First-principles data

## zircon-type ZrSiO$_{4}$, Li atom occupying a Zr lattice site ($\mathrm{Li_{Zr}}$), using elemental reference phases for the atomic chemical potentials
rev-vdW-DF2 with HSE06 band edges results
remark: an unsure finite-size correction; not checked against measurements
E$_{form}$ (E$_{F}$ at midgap): 7.58 eV
most stable charge state with the Fermi level at midgap: -3 e

## luzonite-type Ga$_{0.75}$Al$_{0.25}$As, B atom occupying an Al lattice site ($\mathrm{B_{Al}}$), ordered alloy, chemical potentials referenced to the elemental phases
r2SCAN with HSE06 band edges results
remark: not checked against measurements
E$_{form}$ (E$_{F}$ at midgap): 2.01 eV
most stable charge state with the Fermi level at midgap: 0.00 e